Compound & Space group & Case & Functional & Remark & Substitution energy [eV] \\
\hline
Al3Ru2 & I4/mmm, tetragonal & substitutional Co impurity at the Ru site, 1/10 substitution & MACE-MPA-0 (machine-learned potential) & - & 0.61 \\
Mg2O4Si & P-3m1, trigonal & substitutional Ru impurity at the Mg site (site 1 of 2), 1/8 substitution & vdW-DF3-opt1 & - & 6.59 \\
AlAsB2P2 & C2, monoclinic & substitutional N impurity at the P site (next to 2 Al and 2 B), 1/12 substitution & DFT (PBEsol) & - & 0.09 \\
Au5In & P4/mmm, tetragonal & substitutional Pb impurity at the In site, 1/4 substitution & HSE06 hybrid DFT & - & 0.68 \\
Ni3Si & Pm-3m & Li substituting for Ni, 1 in 24 & r2SCAN meta-GGA & - & 0.33 \\
Al2CuIrRu2 & P4/mmm, tetragonal & substitutional Mo impurity at the Ru site, 1/8 substitution & SevenNet-0 (machine-learned potential) & - & -0.28 \\
Ca2O4Sn & Pbam, orthorhombic & substitutional Sc impurity at the Sn site, 1/4 substitution & PET-OMat-S+D3(BJ) (machine-learned potential) & - & -2.49 \\
PtNiCu2 & I4/mmm & Pd substituting for Ni, 1 in 8 & r2SCAN+rVV10 & doubtful: it includes the strain energy of another functional's geometry & -0.25 \\